{"formula": "clean (0001) surface of cobalt", "case": "surface Co atom (bonded to 9 Co, and to C and Al of the adsorbate; 0.1 Å above the adsorbate-free surface's top heavy atom) beside intact adsorbed AlMe2Cl, adsorbed at a surface density of 1.19 × 10¹⁴ per cm²", "xc": "PBEsol ΔSCF on r²SCAN+rVV10 geometries", "remark": "its lab check passed, but had no case like this; partly dissociated, with a bond stretched by over 18%; its calibration, in a metal, may not carry over; at best metastable, as a reacted form is lower; about the mean of a spin-split line", "BE(Co 2p3/2) relative to the Fermi edge with single-line experimental calibration [eV]": 778.32}